Calculated properties

LaPd2Te2 (Pnma), (210) slab; learned potential, on a structure that it relaxed and DFT didn't; E_ads(H) from an ML potential on its own relaxed geometry without DFT relaxation: 0.37 eV